{"formula": "In4Sb3As", "sg": "#215", "xc": "r2SCAN+rVV10", "remark": "only rough, in a semimetal", "middle principal plasma frequency normalised by the highest": 1}
{"formula": "NaAcS2", "sg": "I41/amd", "xc": "HSE06", "calculated bandgap energy [eV]": 3.62}
{"formula": "TlDyCl4", "sg": "C2/c", "xc": "r2SCAN+rVV10", "cell volume per atom [Å3/atom]": 32.1}
{"formula": "GaMnSbO5", "sg": "#55", "xc": "r2SCAN+U", "ΔE_f [eV atom⁻¹]": -1.77}